Calculated properties

Task: estimate the rev-vdW-DF2 result for CN adsorbed on Rh(111) precovered with 5.0 CH3C per nm² (1.01 nm² cell).
Answer: q_ads (Bader) -0.58 e, change in surface work function after adsorption 0.50 eV and highest harmonic vibrational frequency of the adsorbate 1876 cm⁻¹